Computed values

Formula  Space group  Functional  Remark  Mixing energy relative to HfSnPtS$_{6}$ and HfSnPtSe$_{6}$ in the P312 structure [meV atom⁻¹]
HfSnPtSe3S3  P1  vdW-DF  doubtful: the cell and its end members may not have kept one structure  0.080